DFT results

An O atom (bonded to 1 In and 3 Zn; 3.39 Å from the defect) at interstitial H (charge +1; as a hydroxyl; nearest metals Zn at 2.5 Å, In at 2.5 Å, Zn at 2.8 Å, In at 2.8 Å and Zn at 2.8 Å) in amorphous In-Ga-Zn oxide (In:Ga:Zn = 1:3:6) was studied in HSE06 on r2SCAN geometries (remark: such values missed their lab check; a learned potential made the glass), where its quadrupole coupling C_Q of ¹⁷O equals -2.42 MHz.
Within rev-vdW-DF2, the reaction SiC* → C* + Si* on Al-terminated RuAl(100) is found to have a C-Si distance in the transition state (breaking bond) of 2.54 Å, a magnitude of the transition state's imaginary frequency (rigid slab) of 90 cm-1, a net Bader charge on the adsorbate in the transition state of -2.86 e and a zero-point correction to the forward barrier of -0.05 eV.
Within B3LYP-D4/C-PCM, the first transition state in the aqueous cleavage of the Ti-N bond of Ti(OOH)(OH)2-NHTi(OH)3 (a cluster model of titanium nitride in peroxide) by F⁻ (3 further explicit waters, etchant at 1 mol/L, a path on which the metal first binds the new group; at this point: Ti-F forms) is found to have a Ti-N distance (bond to the leaving group) of 2.185 Å, a magnitude of the imaginary frequency of 94 cm-1, a Ti-F distance (forming bond) of 2.845 Å and an angle between the forming bond and the bond to the leaving group of 90 degrees.
Within ωB97M-V//r2SCAN+rVV10, the reaction O-SiMe2(NMe2)* + H2O2 → O-SiMe2(OOH)* + HNMe2 (co-reactant's ligand exchange; following O-H* + SiMe2(NMe2)2 → O-SiMe2(NMe2)* + HNMe2; the grafted Si is bonded to one O of the surface) on α-cristobalite SiO2(101) with 4.9 single silanols per nm² (1.63 nm² cell) (remark: r2SCAN+rVV10 missed its lab check on barriers; a higher saddle may lie on the way; a lower path may exist) is found to have an activation barrier (from the adsorbed state) of 0.89 eV, a transition-state energy (relative to the separated reactants) of 0.20 eV, a reverse barrier (from the adsorbed products) of 1.43 eV and an overall barrier (largest rise from any state to a later one, desorption included) of 0.90 eV.
A Ga atom (bonded to 5 O; to 4 O without the defect; 3.17 Å from the defect) at an O vacancy (charge 0; the missing O was bonded to 2 Ga and 1 Zn; nearest metals Ga at 1.1 Å, Zn at 2.1 Å, Ga at 2.8 Å, Ga at 3.0 Å and Ga at 3.2 Å) in amorphous InGaZnO$_{4}$ was studied in HSE06 on r2SCAN geometries (remark: such values missed their lab check; a learned potential made the glass), where its quadrupole coupling C_Q of ⁷¹Ga equals -12.9 MHz.
Within PBEsol + Boltzmann transport, tetragonal YC2 (space group I4/mmm) (remark: the same calculation in r2SCAN missed its lab check) is found to have an electron mean free path at 295 K, as ρλ over the phonon-limited resistivity (along a) of 7.61 nm, an electron mean free path at 295 K, as ρλ over the phonon-limited resistivity (along c) of 8.93 nm, a current-weighted electron mean free path at 295 K (along a) of 8.28 nm and a current-weighted electron mean free path at 295 K (along c) of 8.90 nm.
Within RPBE ΔSCF on r2SCAN+rVV10 geometries, an F atom (bonded to 2 Al of the surface) of reacted SF4 (split into S (on Al and Ni), 2 × F (on Al and Ni) and 2 × F (on Al)) on pristine NiAl(110) (surface coverage 1.08 nm⁻²) (remark: not checked against measurements; other products may be lower) is found to have a core-level F 1s binding-energy shift (relative to F bonded to S in gaseous SF4, the mean over its unlike such atoms, after adding the adsorbate-free surface's work function) of -4.17 eV.
an O vacancy capturing one H in amorphous Ga-Zn-O (Ga:Zn = 1:1) (averaged across sites, E$_{F}$ at the CBM, relative to half the O$_{2}$ and half the H$_{2}$ energies) was studied in DFT-HSE06 (remark: a learned potential made the glass; not checked against measurements; some of its traps are shallow in r2SCAN, and may ionise in a larger cell), where its formation energy (charge -1) equals 4.23 eV.